Computed values

## CF3COOH on a (2×2)-O overlayer at fcc hollows on Ir(111), θ_O = 1/4 ML, coverage 0.98 per nm², intact
r²SCAN+rVV10 results
remark: at best metastable, as a reacted form is lower in r2SCAN+rVV10; a bond of the surface opens
shortest O_ads–Ir_surf bond distance: 2.02 Å
shortest C_ads–O_surf bond distance: 1.32 Å
largest adsorption-induced change in C-O bond length: 0.300 Å
largest adsorption-induced change in C-F bond length: -0.010 Å
largest C-C bond length change upon adsorption: 0.005 Å